Calculated properties

MgFe2O3 (Immm); DFT (r2SCAN); largest local magnetic moment (spin contribution) 3.594 μ_B
ordered In0.4Al0.6As0.4Sb0.6 (Imm2, #44); DFT-PBEsol; formation enthalpy -0.2 eV atom⁻¹